{"compound": "ZnGa3TiN5", "space_group": "C2221", "method": "DD-r2SCANH with spin-orbit coupling", "calculated energy gap [eV]": 4.23}
{"compound": "Ba₂CaUO₆", "space_group": "P2₁/c", "method": "r2SCAN", "calculated energy gap [eV]": 2.45}
{"compound": "PbCuScS₃", "space_group": "Cmcm", "method": "DD-r2SCANH with spin-orbit coupling", "calculated energy gap [eV]": 1.68}
{"compound": "BrCl", "space_group": "P3₁21", "method": "HSE06", "calculated energy gap [eV]": 2.52}